Simulation summary

According to PBEsol, the band of the O-H stretch of OH bonded to Si and Zr (one mode per cell) at the reacting site before the step Zr-O-H* + Hf(NMe2)4 → Zr-O-Hf(NMe2)3* + HNMe2 (earlier: ZrCl4 binds at O-H and loses Cl as HCl, then H2O replaces the grafted group's Cl with OH, releasing HCl (three times)) on SiO<sub>2</sub>(101) (α-cristobalite, 4.9 single silanols/nm²) (lateral cell size 1.6 nm²) (remark: such values missed their lab check in r2SCAN+rVV10) has a harmonic wavenumber of 3548 cm-1.